Calculated properties

Task: estimate the vdW-DF-C09 result for Sr2ZrNbO6 [Pmm2].
Answer: density of states within about 0.2 eV of the Fermi level 0.209 states/eV per atom

Q: What does DFT-LDA give for Na2MnGeS4 [#121] (-3.6% biaxial strain in (110), no Poisson relaxation)?
A: The largest spin moment on one atom is 4.487 μB.

Task: estimate the MACE-MPA-0 (machine-learned potential) result for BaPbZrNbO6 [#131].
Answer: highest zone-centre vibration of the computed cell 653.4 cm⁻¹ and energy relative to the F-43m order 2.419 meV/atom

Q: What does WC give for wurtzite GaN [P63mc] (+1.2% biaxial strain in the (11-20) plane)?
A: The calculated smallest direct gap is 1.440 eV.
In experiments on unstrained GaN (wurtzite, P63mc), the band gap is 3.4 eV (at Γ).